Simulation summary

HfTaB4 (space group Immm)
functional: r2SCAN
unscreened Drude plasma energy: 7.22 eV
smallest eigenvalue of the unscreened plasma frequency tensor: 6.83 eV
lowest plasmon energy: 22.82 eV
plasmonic quality factor −ε_1/ε_2 at 633 nm: 0.52
opaque-surface solar absorptance α_sol: 33 %
T_vis of a 10 nm film: 31 %

Sc4Ru3Sn (space group R-3m)
functional: r2SCAN
unscreened Drude plasma energy: 3.79 eV
smallest eigenvalue of the unscreened plasma frequency tensor: 3.58 eV
lowest plasmon energy: 13.45 eV
plasmonic quality factor −ε_1/ε_2 at 633 nm: 0.05
opaque-surface solar absorptance α_sol: 45 %
T_vis of a 10 nm film: 32 %

Ca2Au4ZnAl3 (space group P-4m2)
functional: r2SCAN
unscreened Drude plasma energy: 5.38 eV
smallest eigenvalue of the unscreened plasma frequency tensor: 4.47 eV
lowest plasmon energy: 8.39 eV
plasmonic quality factor −ε_1/ε_2 at 633 nm: 1.1
opaque-surface solar absorptance α_sol: 27 %
T_vis of a 10 nm film: 31 %

NiTiTe2 (space group Cmce)
functional: r²SCAN+rVV10
unscreened Drude plasma energy: 1.83 eV
smallest eigenvalue of the unscreened plasma frequency tensor: 0.93 eV
lowest plasmon energy: 17.77 eV
opaque-surface solar absorptance α_sol: 57 %
T_vis of a 10 nm film: 34 %
hyperbolic bandwidth: 0.00 eV

Cu6Au8Ga (space group R-3)
functional: r2SCAN
unscreened Drude plasma energy: 6.41 eV
smallest eigenvalue of the unscreened plasma frequency tensor: 5.75 eV
plasmonic quality factor −ε_1/ε_2 at 633 nm: 1.7
opaque-surface solar absorptance α_sol: 21 %
T_vis of a 10 nm film: 39 %
hyperbolic bandwidth: 0.00 eV

MnCuAu (space group I4mm)
functional: r2SCAN
unscreened Drude plasma energy: 6.74 eV
smallest eigenvalue of the unscreened plasma frequency tensor: 6.35 eV
lowest plasmon energy: 10.70 eV
plasmonic quality factor −ε_1/ε_2 at 633 nm: 0.07
opaque-surface solar absorptance α_sol: 38 %
T_vis of a 10 nm film: 36 %

LaPd6Al (space group P4/mmm)
functional: r2SCAN
unscreened Drude plasma energy: 3.22 eV
smallest eigenvalue of the unscreened plasma frequency tensor: 3.12 eV
lowest plasmon energy: 10.00 eV
opaque-surface solar absorptance α_sol: 45 %
T_vis of a 10 nm film: 20 %
hyperbolic bandwidth: 0.00 eV

Mg5PtZn4 (space group P4/mmm)
functional: r2SCAN
unscreened Drude plasma energy: 7.10 eV
smallest eigenvalue of the unscreened plasma frequency tensor: 5.40 eV
lowest plasmon energy: 12.55 eV
plasmonic quality factor −ε_1/ε_2 at 633 nm: 2.2
opaque-surface solar absorptance α_sol: 15 %
T_vis of a 10 nm film: 22 %

TiCoIn (space group P-62m)
functional: r2SCAN
unscreened Drude plasma energy: 1.78 eV
smallest eigenvalue of the unscreened plasma frequency tensor: 1.39 eV
lowest plasmon energy: 13.66 eV
opaque-surface solar absorptance α_sol: 43 %
T_vis of a 10 nm film: 15 %
hyperbolic bandwidth: 0.00 eV

TlPdTe (space group C2/m)
functional: r²SCAN+rVV10
unscreened Drude plasma energy: 2.74 eV
smallest eigenvalue of the unscreened plasma frequency tensor: 1.80 eV
lowest plasmon energy: 10.35 eV
interband transition threshold: 0.32 eV
opaque-surface solar absorptance α_sol: 50 %
T_vis of a 10 nm film: 23 %

NiAl12 (space group Im-3)
functional: r2SCAN
unscreened Drude plasma energy: 7.01 eV
lowest plasmon energy: 16.16 eV
plasmonic quality factor −ε_1/ε_2 at 633 nm: 1.3
opaque-surface solar absorptance α_sol: 17 %
T_vis of a 10 nm film: 9 %
interband ε_2 averaged over 800–2500 nm: 102

CaPd2Sn (space group P63/mmc)
functional: r2SCAN
unscreened Drude plasma energy: 6.16 eV
smallest eigenvalue of the unscreened plasma frequency tensor: 4.76 eV
lowest plasmon energy: 11.28 eV
plasmonic quality factor −ε_1/ε_2 at 633 nm: 0.51
opaque-surface solar absorptance α_sol: 35 %
T_vis of a 10 nm film: 48 %